DFT results

At the vdW-DF3-opt2 level, magnesium at the cobalt position in cubic Laves phase NbCo2 (1 of 16 replaced) shows a density of states within about 0.4 eV of the Fermi level of 1.461 states/eV per atom.
According to HSE12s, In2Al2AsSb3 (P1) has a mean electron effective mass of 0.08 electron masses.
At the HISS level, the (100) face of In2GaP2Sb (I-4m2) (t_film = 10.5 Å) shows an ionization potential of 5.10 eV.
According to MACE-MPA-0 (machine-learned potential), Cl substituting for S in a sheet of TaSSe (1 in 12) has a substitution energy of -0.36 eV.
At the optB88-vdW level, a neutral O interstitial in Ir2B3 (P63/mmc) (70-atom cell, Ir-rich) (remark: doubtful: it includes the strain energy of another functional's geometry) shows a formation energy of 1.11 eV.
At the HSE level, the (10-10) face of Sc3PtGa2Al3 (P-62m) (t_film = 11.5 Å) shows a density of states within about 0.2 eV of the Fermi level of 0.447 states/eV per atom.
At the GGA-PBEsol level, Pb4SnS2Se3 (Cm) (remark: doubtful: it relaxed to a cell whose proportions differ from the given one's by over 8%) shows an elastic constant C44 of 49.60 GPa, a Poisson's ratio (Hill average) of 0.264, a longitudinal speed of sound in a polycrystal of 3.561 km/s, a transverse speed of sound in a polycrystal of 2.017 km/s and an elastic Debye temperature of 223.0 K.
According to BLYP, the (101) face of Ru2Al3 (I4/mmm) (t_film = 9.0 Å) has a work function of 3.39 eV.